First-principles data

With LDA, we obtain for BaMgAsBr (P4/nmm) (+2% biaxial strain in the (110) plane) (remark: without LO-TO splitting) an ω<sub>max</sub>(Γ) of 268 cm-1.

Calculations on Mg2ScSn (P4/mmm) (+2.4% biaxial strain in the (001) plane) with r2SCAN+SOC yield an average DOS within approximately ±0.2 eV of the Fermi level of 0.368 states/eV per atom, an average electron speed at the Fermi level of 6.507 10⁵ m/s, a ΔE vs. the undeformed cell of 10.71 meV/atom and an average in-plane stress (σ<sub>xx</sub> + σ<sub>yy</sub>)/2 (tensile > 0) of 3.170 GPa.